Simulation summary

At the PBEsol level, ScInN2 in P4/mmm shows a me* of 0.11 mₑ.
According to SCAN, orthorhombic CrVO4 (-1.5% strain along [001], no Poisson relaxation) has a me* of 1.10 mₑ.